crystal  space group  system  theory  remark  result
amorphous Ga-Zn oxide (Ga:Zn = 2:1)  -  Ga atom (neighbours O at 1.87, 1.93, 1.98 and 2.02 Å; H at 1.79 Å; nearest metal Ga at 2.83 Å; 1.74 Å from the defect) at an O vacancy holding one H (charge 0; as H on metal; the missing O was bonded to 3 Ga; nearest metals Ga at 1.7 Å, Ga at 1.7 Å, Ga at 2.0 Å, Ga at 3.3 Å and Zn at 3.4 Å)  HSE06 on r²SCAN geometries  a learned potential made the glass; this form is never the stable one in HSE06  s-orbital spin population in the atom's PAW sphere 0.005 electrons; atomic p spin population (PAW sphere) 0.013 electrons; d-projected spin population within the atomic PAW sphere 0.010 electrons
amorphous gallium-zinc oxide (1:1 Ga:Zn)  -  Ga atom (neighbours O at 1.83, 1.88, 1.94 and 2.08 Å; nearest metal Ga at 2.72 Å; 1.84 Å from the defect) at an O vacancy (charge +1; the missing O was bonded to 2 Ga and 1 Zn; nearest metals Ga at 1.6 Å, Ga at 1.8 Å, Zn at 2.5 Å, Ga at 3.0 Å and Zn at 3.3 Å)  LAK on r²SCAN geometries  a learned potential made the glass; this form is never the stable one in HSE06  s-orbital spin population in the atom's PAW sphere 0.020 electrons; atomic p spin population (PAW sphere) 0.042 electrons; d-projected spin population within the atomic PAW sphere 0.017 electrons
reaction Co(acac)3* + H* → Co(acac)2* + Hacac* on Si-terminated CoSi2(111)  -  Hacac: acetylacetone (enol), acac: acetylacetonate  optB88-vdW//rev-vdW-DF2  this method puts whole depositions too far uphill  surface reaction energy ΔE, each adsorbate in its own cell -0.60 eV
orthorhombic Hf0.5Zr0.5O2 between TiN(111) electrodes with 5.6 more O per nm²  -  O atom (bonded to 2 Zr at 2.05 to 2.10 Å and 1 Hf at 2.10 Å; 2.9 Å from the defect's centre; 3.6 Å into the orthorhombic Hf0.5Zr0.5O2 from the electrode's outer plane that the polarization points away from) at an O vacancy (1.3 Å outside the electrode's outer plane that the polarization points away from) in a stack  r²SCAN ΔSCF  atoms' shifts narrowly missed their lab check; one small model of the interface; the oxide has a head-to-head domain wall; the oxide's binding energies are probably too high  EB(O 1s) relative to EF, calibrated to one measured peak 531.29 eV
amorphous gallium-zinc oxide (5:1 Ga:Zn)  -  O atom (bonded to 2 Ga and 1 Zn at 1.85 to 2.01 Å), quenched structure 2, no defects  HSE06 on r²SCAN geometries  such values missed their lab check; a learned potential made the glass  electric quadrupole coupling constant C_Q of the O-17 nucleus 5.59 MHz
GaN  P63mc  inclusion of four cubically stacked layers on (0001), both faces together, repeated every 57 Å  r²SCAN  not checked against measurements  computed bandgap narrowing 0.168 eV; valence-band offset relative to the perfect crystal (positive when the edge is higher) 0.089 eV; E_CBM − E_CBM(perfect crystal) -0.078 eV
interstitially incorporated Si in amorphous Ta50C25N25  -  inserted into the largest voids, then relaxed, average over sites  PBEsol on r²SCAN geometries  not checked against measurements; a learned potential made the glass; the glass settled further at some sites  dissolution energy relative to bulk Si 0.24 eV
gas-phase reaction ZrCl3(O2CH) → ZrHCl3 + CO2  -  -  ωB97M(2)//PBE0-D3(BJ)  not checked against measurements  reaction enthalpy ΔHr at T = 298 K 177.9 kJ mol⁻¹
InGaZnO4 (amorphous, initially bare) after O → S substitution at 12.0 nm⁻²  -  reaction O(surface) + 1/2 S2(g) → S(surface) + 1/2 O2(g), surface unit cell of 1.16 nm²  rev-vdW-DF2//r²SCAN+rVV10  not checked against measurements; a rebuilt layer, which a real surface needn't reach; one patch of a glass that a learned potential made; the slab may be too thin  average reaction energy from zero to this coverage 0.83 eV
MoOCl4 on C2H5-precovered Mo(110) (3.6 C2H5/nm²)  -  1.12 nm² surface supercell  rev-vdW-DF2  this method missed its lab check on clean surfaces; the layer rearranges into a higher form than its reference, and a lower one may exist; an adsorbed state may be short-lived; it may split as it lands  adsorption energy ΔE_ads (exothermic negative) -5.61 eV; change in E_ads with respect to the pristine surface (positive = less strongly bound) 0.46 eV
monoclinic hafnia  -  point defect C_O, charge +1, spin 1/2, on the O site with 3 Hf at a mean 2.08 Å, about C1 symmetry, nucleus: O with 3 Hf at 2.05 to 2.13 Å, 2.72 Å from the atom with the most spin  DD-PBE0 on HSE06 geometries  -  ¹⁷O isotropic hyperfine coupling constant -8.09 MHz; anisotropic part b of the ¹⁷O hyperfine interaction (A∥ = a_iso + 2b) -4.13 MHz; spin-up minus spin-down electron count in the atom's Voronoi cell 0.031 electrons
Mg in place of Ti paired with a vacancy of O at the head-to-tail 90° domain wall on (101) in tetragonal PbTiO3  -  charge 0, defect at (0.5, 0.5, 0.5) and (0.5, 0.5, 0) of the non-polar parent's cell, one defect per 89 Å² of wall  r²SCAN+rVV10  not checked against measurements; a lower bound  largest overall uphill energy for the domain wall to get past the defect, easier of the two directions 0.368 eV; overall migration barrier of the domain wall past the defect in the harder direction 0.478 eV; barrier to domain-wall motion in the defect-free reference, same wall area 0.043 eV
otherwise H-covered Si(110)  -  band of the Si-H stretch of SiH bonded to three Si (2 modes per cell) at the reacting site before the step Cl* + H* → HCl(g) (at two bonded surface atoms (Ge-Cl and Ge-H)), 1.3 nm² cell  r²SCAN+rVV10  -  harmonic band position averaged over modes with intensities as weights 2182 cm^-1; ν_anh (Morse estimate) 2103 cm^-1; ω_harm (D in place of H) 1569 cm^-1
SiI4 adsorbed on Si-terminated ZrSi2(021) (axes c < a < b)  -  -  optB88-vdW//rev-vdW-DF2  the same calculation in rev-vdW-DF2 missed its lab check on binding energies; some starts fell apart, so it may be short-lived  Gibbs free energy change on adsorption (harmonic) at 200 °C and 10 Pa -0.32 eV; Gibbs free energy change on adsorption (harmonic) at 300 °C and 10 Pa -0.05 eV; Gibbs free energy change on adsorption (harmonic) at 400 °C and 10 Pa 0.21 eV
bare (110) face of RuAl  -  surface Ru atom (bonded to 6 Al and 4 Ru, and to Cl of the adsorbate; 0.1 Å above the adsorbate-free surface's top heavy atom; one of 4 alike) beside reacted Cl2 (split into 2 × Cl (on Al and Ru)), surface coverage 1.00 nm⁻²  PBEsol ΔSCF on r²SCAN+rVV10 geometries  its lab check passed, but had no case like this; other products may be lower  Ru 3d5/2 binding energy shift relative to the substrate peak 0.00 eV
hydroxylated m-ZrO2(-111) at a bridging OH coverage of 4.5 nm⁻²  -  C atom (bonded to 3 H and N; one of 2 alike) of intact adsorbed SiMe3(NMe2), surface coverage 0.75 nm⁻²  r²SCAN ΔSCF on r²SCAN+rVV10 geometries  not checked against measurements; a bond of the surface opens  ΔEB(C 1s) relative to C bound to one N and 3 H in gaseous (CH3)3SiN(CH3)2 -1.11 eV; initial-state contribution to ΔEB(C 1s), referenced to the C site with one N and 3 H neighbors in (CH3)3SiN(CH3)2(g) 0.22 eV; electronic relaxation component of the C 1s core-electron binding energy (CEBE) shift from C coordinated by 3 H and one N in gas-phase N,N-dimethyltrimethylsilylamine -1.33 eV
amorphous In-Ga-Zn oxide (In:Ga:Zn = 2:1:1)  -  O atom (bonded to 2 In and 1 Zn; 3.26 Å from the defect) at an O vacancy holding two H (charge 0; as two H on metals; the missing O was bonded to 4 In; nearest metals In at 1.9 Å, In at 2.4 Å, In at 2.6 Å, In at 3.5 Å and In at 3.6 Å)  LAK on r²SCAN geometries  such values missed their lab check; a learned potential made the glass; includes a lasting rearrangement of the glass  electric quadrupole coupling constant C_Q of the O-17 nucleus -3.72 MHz
bare (001) face of TiSi2 in the C54 structure (Strukturbericht notation)  -  reaction Ru(tmm)(CO)3 → Ru(tmm)(CO)2* + CO* (Ru(tmm)(CO)3 = tricarbonyl(trimethylenemethane)ruthenium) at a full inhibitor layer of butanethiol (bound by BuSH → C4H9S* + H*; 5.1 per nm²), less one molecule per cell,, 1.57 nm² surface unit cell  rev-vdW-DF2//r²SCAN+rVV10  not checked against measurements; from a constrained structure, not a true saddle; the slab has a lower form  transition-state energy relative to the separated reactants 0.97 eV; barrier height measured from the adsorbed state 1.32 eV; change in transition-state energy on inhibition, inhibited minus uninhibited, most favourable site on each surface 3.23 eV
isolated Ru_ad on Cu(100) with a 1/4 ML I adlayer  -  -  transition-state theory on r²SCAN+rVV10  not checked against measurements; the added element's arrangement is assumed  surface-diffusion hop rate per path, lowest-barrier direction, 25 °C 24 s⁻¹; surface-diffusion hop rate per path, lowest-barrier direction, 100 °C 4200 s⁻¹; surface-diffusion hop rate per path, lowest-barrier direction, 250 °C 1.6e+06 s⁻¹; surface-diffusion hop rate per path, lowest-barrier direction, 400 °C 4.1e+07 s⁻¹
amorphous In-Ga-Zn oxide (In:Ga:Zn = 3:2:1)  -  In atom (neighbours O at 2.04, 2.07, 2.14 and 2.14 Å; H at 2.43 Å; nearest metal Ga at 3.25 Å; 2.43 Å from the defect) at interstitial H (charge 0; as H on metal; nearest metals Ga at 1.9 Å, In at 2.4 Å, In at 2.5 Å, In at 2.6 Å and Ga at 2.9 Å)  LAK on r²SCAN geometries  a learned potential made the glass; the isotropic part lacks core polarization; this form is never the stable one in HSE06  isotropic hyperfine parameter a for In-115 -121 MHz; principal hyperfine parameter Aii of ¹¹⁵In (smallest in magnitude) -119 MHz; principal ¹¹⁵In hyperfine coupling constant of intermediate magnitude -121 MHz; largest-magnitude eigenvalue of the In-115 hyperfine matrix -122 MHz
the gas-phase dissociative electron attachment e⁻ + CH2FCH=CH2 → CHFCHCH2 + H⁻  -  parent molecule: 3-fluoropropene  B2GP-PLYP-D3(BJ)//ωB97X-D3(BJ)  not checked against measurements  thermochemical reaction threshold ΔE(0 K) 2.99 eV
amorphous In-Ga-Zn oxide (In:Ga:Zn = 5:1:6)  -  Zn atom (bonded to 5 O at 2.01 to 2.17 Å), defect-free, quenched sample 4  LAK on r²SCAN geometries  such values missed their lab check; a learned potential made the glass  ⁶⁷Zn quadrupole coupling constant (C_Q) 17.6 MHz
fluorine-terminated (101) surface of α-cristobalite SiO2 with 4.9 F atoms/nm²  -  Cl atom (bonded to Al; one of 3 alike) of intact adsorbed AlCl3, surface coverage 0.61 nm⁻²  HSE06 ΔSCF on r²SCAN+rVV10 geometries  its lab check passed, but had no case like this  binding energy Eb of the chlorine 2p3/2 level with respect to the vacuum level of the surface without adsorbates (calibrated to one measured line) 205.13 eV
gas-phase dissociative electron attachment e⁻ + Ta(NtBu)(NEtMe)3 → Ta(NEtMe)3⁻ + NtBu  -  -  ωB97M-V//ωB97X-D3(BJ)  not checked against measurements; the double hybrid and the other functionals disagree  thermochemical reaction threshold ΔE(0 K) 6.31 eV
gaseous CMe4  -  name: neopentane  r²SCAN-D4//ωB97X-D3(BJ)  this method's mean absolute error is over its lab check's limit  vertical IE 10.67 eV
the Al vacancy on Al/Cu-terminated C2/m CuAl(100)  -  ideal cut, lowest-energy termination, cell with β = 125°  r²SCAN  not checked against measurements; its lowest form is Al vacancy plus Cu vacancy plus Cu adatom; this ideal face wouldn't be stable in equilibrium  Vineyard attempt frequency along [0-10] 46 THz; magnitude of the imaginary frequency at the saddle point, along [0-10] 3.5 THz
ZnO (wurtzite), Mg content 50% of all cation sites, adjacent basal planes filled in turn by Mg  -  Zn24Mg24O48 periodic cell, no epitaxial constraint, relaxed lattice, free of domain walls  HSE06  not checked against measurements  33 component of the piezoelectric stress tensor e 1.45 C m⁻²; 31 component of the piezoelectric stress tensor e -0.59 C m⁻²; 15 component of the piezoelectric stress tensor e -0.42 C m⁻²; piezoelectric stress constant e31,f of a clamped thin film -1.36 C m⁻²
HfSiO4  I41/amd  vacancy of O, charge -3, spin 1/2, about Cs symmetry, nucleus: O with 1 Si at 1.78 Å and 2 Hf at 2.05 to 2.17 Å, 3.79 Å from the atom with the most spin, mean of 2 alike  r²SCAN on HSE06 geometries  the state is in doubt  ¹⁷O quadrupole coupling constant 2.31 MHz; spin-up minus spin-down electron count in the atom's Voronoi cell 0.016 electrons
amorphous SiCN:H dielectric whose H atomic fraction is 39% (represented by Si36N22C28H54)  -  one triplet O2 molecule, at the TS, bottleneck of one cell, d(center–nearest atom) = 1.9 Å in the unperturbed host, guest–host d_min = 2.30 Å for O···H  r²SCAN+rVV10  the glass is a bond-switching model; the search can miss sites where the gas takes an electron or reacts  QTAIM charge of the molecule -0.04 e; ratio of the molecule's spin magnetic moment to its gas-phase value 0.98; bond length r of the molecule 1.225 angstrom; maximum host-atom displacement 0.86 angstrom; glass strain energy 0.12 eV
isolated Kr⁰–Bi⁰ atom pair  -  lowest electronic state found, interaction energy divided by the bare nuclear Coulomb repulsion  scalar-relativistic r²SCAN  not checked against measurements  Coulomb screening factor for atoms 0.8 Å apart 0.0131; Coulomb screening factor for atoms 0.9 Å apart 0.00916; Coulomb screening factor for atoms 1 Å apart 0.00653
Ni5Al3 intermetallic  Cmmm, no. 65  randomly distributed Ni vacancies, defect-to-lattice-site ratio 6.2:100, corresponding to 10% of the nickel positions  PBEsol  a cell changed shape, which a film might not allow  r.m.s. atomic displacement √⟨u²⟩ relative to the lattice sites 0.13 angstrom; largest principal strain against the perfect crystal at equal volume (in any cell, uncertain by up to 2 points) 6.0 %
zinc-blende GaP  F-43m  vacancy of Ga next to a vacancy of P, charge -1, spin 1/2, about Cs symmetry, nucleus: P with 4 Ga at 2.36 to 2.37 Å, 5.84 Å from the atom with the most spin, mean of 2 alike  r²SCAN on HSE06 geometries  this charge is never the stable one; the isotropic part lacks core polarization  A_iso(³¹P) 24.9 MHz; ³¹P anisotropic hyperfine coupling constant b (A∥ = a + 2b) 2.92 MHz